Calculated properties

r2SCAN on HSE06 geometries gives the Sc_Al-Be_Al associate in wurtzite aluminium nitride (charge +1, spin 1, about C1 symmetry, nucleus: Al with 4 N at 1.86 to 1.89 Å, 1.89 Å from the atom with the most spin) (remark: the isotropic part lacks core polarization) an isotropic ²⁷Al hyperfine coupling a of -13.6 MHz and an axial ²⁷Al hyperfine coupling b (A∥ = a + 2b) of 0.32 MHz.